First-principles data

[r²SCAN+rVV10] clean Ru(0001), reaction [C3H8N]* + HfCp(NMe2)3 → NMe2* + [C3H8N]Hf(C5H5)(NMe2)2* (HfCp(NMe2)3 = (cyclopentadienyl)tris(dimethylamido)hafnium) at a full inhibitor layer of trimethylamine (bound by NMe3 → C3H8N* + ½ H2; 3.2 per nm²), less one molecule per cell,, 1.57 nm² cell (remark: an unconfirmed saddle): transition-state Bader charge of the reacting Ru atom = 0.04 e, transition-state Bader charge of the reacting Hf atom = 2.38 e